r2SCAN+rVV10 gives CuBiP2Se6 monolayer, CuInP2S6 structure type (in a form with the mobile ion in the middle plane, moved towards the phosphorus, on the polar form's lattice) (remark: not checked against measurements) an energy relative to the polar form of 93.13 meV per 10-atom cell.

r2SCAN+rVV10 gives AgSbP2Se6 monolayer, CuInP2S6 structure type (nonpolar reference, fully relaxed) (remark: not checked against measurements; it has no polar well) an energy relative to the polar form of 0.0 meV per 10-atom cell.

LDA gives CuSbP2Se6 monolayer, CuInP2S6 structure type (in a form with the mobile ion in the middle plane, moved towards the other metal, on the polar form's lattice) (remark: not checked against measurements) an energy relative to the polar form of -9.8 meV per 10-atom cell.

r²SCAN gives CuInP2Se6 monolayer, CuInP2S6 structure type (at +2% biaxial strain, in a form with the mobile ion in the middle plane, moved towards the other metal, on the polar form's lattice) (remark: not checked against measurements) an energy relative to the polar form of 144.09 meV per 10-atom cell.